First-principles data

formula  symmetry  case  functional  remark  migration barrier for diffusion along [010] (without zero-point energy) [eV]  migration barrier for diffusion along [010] (with zero-point energy from r2SCAN) [eV]
TiSi  Pnma  F migration by the interstitial mechanism  r²SCAN+rVV10 on rescaled r²SCAN geometries  not checked against measurements  0.83  0.81
dinickel silicide  Pnma  H diffusing interstitially  r²SCAN+rVV10 on rescaled r²SCAN geometries  not checked against measurements; reaching this path from the most stable site may cost more  0.45  0.47